DFT results

r²SCAN gives CeN in Fm-3m (-0.5% biaxial strain in the (111) plane) (remark: doubtful) a D(E) averaged from about 0.2 eV below to about 0.2 eV above EF of 1.159 states/eV per atom.